First-principles data

Task: estimate the DFT-PBEsol result for the (110) surface plane of CuMnAl2 (P4/mmm) (film thickness 6.0 Å) (remark: doubtful: it includes the strain energy of another functional's geometry).
Answer: surface energy 1.76 J/m²

Q: What does DFT (LDA) give for the (10-10) surface plane of InSc2 (P63/mmc) (film thickness 4.3 Å) (remark: doubtful: it includes the strain energy of another functional's geometry)?
A: The surface energy is 1.56 J/m².

Q: What does PET-OMAD-S (machine-learned potential) give for the (100) surface of BaCuGaP2 (I-4m2) (4.0 Å film)?
A: The surface energy is 0.69 J/m².

Task: estimate the PBEsol+D3 result for the (11-20) surface plane of Cd2PI (P3m1) (film thickness 6.5 Å) (remark: doubtful: it includes the strain energy of another functional's geometry).
Answer: surface energy 0.42 J/m²

Task: estimate the SevenNet-0 (machine-learned potential) result for the (11-20) surface plane of SnAlAu2 (P-6m2) (film thickness 6.1 Å).
Answer: surface energy 0.50 J/m²

Q: What does DFT-PBEsol give for the (101) surface plane of Bi2Cu (I4/mcm) (film thickness 6.6 Å)?
A: The surface energy is 0.40 J/m².

Q: What does DFT-PBE give for the (001) surface plane of lithium aluminum oxide (LiAlO2) (P41212) (film thickness 7.9 Å)?
A: The surface energy is 1.59 J/m².

Q: What does PET-OMat-S (machine-learned potential) give for the (11-20) surface plane of AlBN2 (P3m1) (film thickness 4.3 Å)?
A: The surface energy is 1.38 J/m².

Q: What does DFT-PBEsol give for the (11-20) surface plane of GaInPAs (P3m1) (film thickness 8.1 Å)?
A: The surface energy is 0.58 J/m².

Q: What does DFT-PBEsol give for the (010) surface plane of Mo2W3 (Fmmm) (film thickness 6.7 Å)?
A: The surface energy is 3.49 J/m².

Q: What does PET-OMAD-S (machine-learned potential) give for the (11-20) surface of Zr2N2S (P63/mmc) (5.4 Å film)?
A: The surface energy is 1.57 J/m².

Task: estimate the DFT-r2SCAN result for the (001) surface plane of Al2Cu3 (C2/m) (film thickness 15.5 Å) (remark: doubtful: it includes the strain energy of another functional's geometry).
Answer: surface energy 1.57 J/m²

Task: estimate the DFT-PBEsol result for the (11-20) surface of CrMoCN (P-6m2) (5.5 Å film) (remark: doubtful).
Answer: surface energy 3.16 J/m²

Q: What does DFT-PBEsol give for the (110) surface plane of chalcopyrite-type zinc silicon phosphide (film thickness 5.7 Å)?
A: The surface energy is 0.98 J/m².

Task: estimate the PET-OMat-S (machine-learned potential) result for the (11-20) surface plane of NiAs-type chromium antimonide (film thickness 6.0 Å).
Answer: surface energy 1.09 J/m²

Q: What does PET-OMat-S+D3(BJ) (machine-learned potential) give for the (11-20) surface of LiGdSe2 (R-3m) (8.1 Å film)?
A: The surface energy is 0.97 J/m².